Simulation summary

Within GGA-PBEsol, the (101̄0) face of rhombohedral Sc₄IrCu₂Zn (R3̄m) (6.6 Å film) is found to have an electron work function of 3.5 eV. monoclinic Sr₂Ag (C2/m) was studied in r2SCAN meta-GGA, where its electronic density of states near the Fermi level (within about 0.2 eV) equals 0.751 states/eV per atom, its VRH shear modulus G equals 9.86 GPa, its Young's modulus (Voigt–Reuss–Hill average) equals 25.19 GPa, its ν (Hill average) equals 0.277, its longitudinal wave velocity of the polycrystalline aggregate equals 2.856 km/s and its shear sound speed (polycrystalline) equals 1.585 km/s. The (100) face of tetragonal SrCoSi (P4/nmm) (3.9 Å film) was studied in DFT-LDA, where its electronic density of states near the Fermi level (within about 0.2 eV) equals 0.747 states/eV per atom. The (010) face of orthorhombic La₂CoPtGe₄ (Amm2) (4.3 Å film) was studied in GGA-PBEsol, where its electron work function equals 3.4 eV. Within HSE06 hybrid DFT, a (010) film of La3RuSn (about 7 Å thick (on the ordered crystal's own axes), with Lu for the outermost La) is found to have an electron work function of 2.9 eV. Within DFT-LDA, a sheet of ZrSn2S6 (P-31m) (1 layer) is found to have an energy of cleavage of 0.3 J m⁻². The (112̄0) face of rhombohedral GeS (R3m) (11.3 Å film) was studied in DFT-LDA (remark: doubtful: it includes the strain energy of another functional's geometry), where its γ_surf equals 0.6 J m⁻². A neutral H interstitial in Pd6B (C2/c) (42-atom cell) was studied in GGA-PBEsol, where its electronic density of states near the Fermi level (within about 0.4 eV) equals 0.935 states/eV per atom. Li substituting for Ag in AgZn7Ga4 (P-3m1) (1 in 4) was studied in GGA-PBEsol, where its substitution energy E_sub equals -0.4 eV. Within rVV10, a neutral vacancy on the W sublattice in orthorhombic WVS₃Se (Imm2) (24-atom cell, from the pure elements) is found to have a formation energy of 5.2 eV. A N-on-C substitution in hexagonal MoMnGaC (P6₃mc) (1 in 8) was studied in MACE-MPA-0 (machine-learned potential), where its substitution energy E_sub equals -0.5 eV. Within HISS, the (100) face of monoclinic K₂CdSnS₄ (C2) (14.2 Å film) is found to have an ionisation energy of 6.7 eV. Within GGA-PBEsol, a Ca-on-Rb substitution in orthorhombic RbKS (Pnma) (1 in 8) is found to have a total magnetic moment per cell of 0.926 μ_B and a maximum local spin moment of 0.107 μ_B. Within GGA-PBEsol, Rb4IrO4 (I4/m) (remark: not the ground state) is found to have a calculated electronic band gap of 0.2 eV. Within HISS, MgAl2GeO6 (C2/c) is found to have a conduction-band effective mass of 0.47 m₀. cubic VCrFe₂ (F4̄3m) was studied in PBEsol+DMFT, where its maximum long-time d-shell magnetic moment in the paramagnetic phase equals 1.347 μ_B and its max. instantaneous d moment equals 2.136 μ_B. Within HISS, a (100) film of CaNi₂Ga₂ (about 8 Å thick, with Eu for the outermost Ca) (remark: doubtful: the cells may be in different spin or electronic states, so their differences needn't come from the stated change) is found to have an electron work function of 3.8 eV. Within r2SCAN meta-GGA, La5FeAg2 (Pbam) is found to have an electronic density of states near the Fermi level (within about 0.4 eV) of 1.084 states/eV per atom. The (010) face of monoclinic LuHOSe (P2₁/m) (3.9 Å film) was studied in GGA-PBEsol, where its CBM depth below vacuum equals 2.2 eV. Within SOGGA, a (100) film of LaAg₂Zn₂ (about 8 Å thick (on the ordered crystal's own axes), with Cu for the outermost Ag) (remark: doubtful) is found to have an electronic density of states near the Fermi level (within about 0.2 eV) of 0.605 states/eV per atom. Within HSE06 hybrid DFT, the (001) face of orthorhombic TaIr (Pmma) (14.4 Å film) is found to have a calculated electronic band gap of 0.0 eV. The (0001) face of rhombohedral Ni₂Sn₃ (R3̄c) (10.9 Å film) was studied in EV93, where its electronic density of states near the Fermi level (within about 0.2 eV) equals 0.641 states/eV per atom. A Na-on-Fe substitution in tetragonal FeSi₂ (P4/mmm) (5.56% Na) was studied in PBEsol+DMFT, where its maximum long-time d-shell magnetic moment in the paramagnetic phase equals 0.239 μ_B and its max. instantaneous d moment equals 1.605 μ_B. The (11-20) surface of TaCrAlC (P-6m2) (6.0 Å film) was studied in r2SCAN meta-GGA, where its electron work function equals 3.9 eV. The (112̄0) face of rhombohedral InTeS₂ (R3̄m) (7.5 Å film) was studied in HSE06 hybrid DFT (remark: doubtful: it includes the strain energy of another functional's geometry), where its γ_surf equals 0.3 J m⁻². A neutral vacancy on the Ge sublattice in monoclinic GeSi₃C₃Sn (Pm) (32-atom cell) was studied in HSE06 hybrid DFT, where its electronic density of states near the Fermi level (within about 0.4 eV) equals 0.045 states/eV per atom. Within r2SCAN meta-GGA, the (110) face of orthorhombic Y₂NiP (Amm2) (8.3 Å film) is found to have a γ_surf of 1.2 J m⁻². Within N12, orthorhombic CsLiFeS₂ (Cmme) is found to have a calculated widest band gap in the vicinity of the Fermi level of 0.285 eV and a calculated gap between the highest occupied and lowest unoccupied levels of 0.285 eV. The (100) face of orthorhombic Ti₅Sb (Cmmm) (12.0 Å film) was studied in HSE06 hybrid DFT, where its electron work function equals 3.9 eV. Within r2SCAN meta-GGA, a (100) film of SrPtAuSn₂ (about 9 Å thick (on the ordered crystal's own axes), with Pb for the outermost Sn) is found to have an electron work function of 3.8 eV. Within r2SCAN meta-GGA, LaScO3 (P-6m2) is found to have a formation enthalpy of -3.4 eV atom⁻¹. Within r2SCAN meta-GGA, Al substituting for Si (next to 3 Ge and 1 Si) in Sn3Ge2Si2 (P1) (1 in 8) is found to have a substitution energy E_sub of -0.3 eV.